Crystal  Symmetry  Case  Functional  Remark  Result
Ni₃PtCo₂(0001)  R3̄m  6.2 Å film  r2SCAN  -  surface energy γ 1.61 J/m^2
MgSiO3 post-perovskite  Cmcm  Hf substituting for Mg, 1 in 12  PBEsol  doubtful: two programs disagree under PBEsol  substitutional energy 3.69 eV
CaKBr₃(101̄1)  R3̄  12.5 Å film  PET-OMat-S+D3(BJ) (machine-learned potential)  -  surface energy γ 0.31 J/m^2
Mg6IrBi2  P31m  Mn substituting for Ir, 1 in 6  PBEsol+DMFT  -  largest lasting magnetic moment of any d shell in the paramagnetic regime 3.422 Bohr magnetons; maximum short-time (τ = 0) d-shell moment 3.546 Bohr magnetons
Co2Ni3Cu2  Cm  -  v2-sregTM  -  mean density of states in a window of roughly ±0.4 eV centred on E_F 0.966 states/eV per atom; spin polarisation near the Fermi level -64.72 %; maximum local spin moment 1.769 Bohr magnetons
Cd₆SSeTe₄  P3m1  Sb(Te) (site 3 of 4), 1 in 12  r2SCAN  doubtful: the moment doesn't fit the electron count, so bands are partly filled on this k-mesh  net μ_spin per cell 0.556 Bohr magnetons; maximum local spin moment 0.130 Bohr magnetons
AuKSe(010)  Cmcm  12.2 Å film  optPBE-vdW  -  CBM depth below vacuum 2.72 eV
rock-salt ScSe  -  Pd(Sc), 1 in 16  r2SCAN+rVV10  -  mean density of states in a window of roughly ±0.4 eV centred on E_F 0.570 states/eV per atom
Co₂PrSi₂  I4/mmm  -  PBEsol  -  mean density of states in a window of roughly ±0.2 eV centred on E_F 1.757 states/eV per atom; spin polarisation near the Fermi level 58.71 %; maximum local spin moment 1.826 Bohr magnetons
Cu₄Hf₃Si₄  C2/m  In(Si) (3-fold site), 1 in 12  SG4  doubtful: it includes the strain energy of another functional's geometry  substitutional energy 1.86 eV
ZrAuGa2  P4/mmm  Cd substituting for Ga, 1 in 16  r2SCAN+SOC  doubtful: it includes the strain energy of another functional's geometry  substitutional energy 0.56 eV
SrZn3  C2/m  (100) surface, 15.2 Å film  PBEsol  -  mean density of states in a window of roughly ±0.4 eV centred on E_F 0.529 states/eV per atom